A Zn atom (bonded to 4 O; 2.29 Å from the defect) at interstitial H (charge -1; as a hydroxyl; nearest metals Zn at 2.3 Å, Zn at 2.5 Å, In at 2.6 Å, In at 2.6 Å and Ga at 3.0 Å) in a-InGaZnO4 obtained at a quenching rate of 3 K ps⁻¹ was studied in HSE06 on r2SCAN geometries (remark: such values missed their lab check; a learned potential made the glass; it may ionize in a larger cell; metals trap two of the electrons, and in HSE06 such forms are almost never as stable as charge +1), where its ⁶⁷Zn quadrupolar coupling constant C_Q equals 21.5 MHz.